monoclinic NaOH, biaxially strained by +2.25% in the (010) plane
functional: PBE
remark: doubtful
directional harmonic mean hole mass ⟨1/mh*⟩⁻¹: 1.360 m0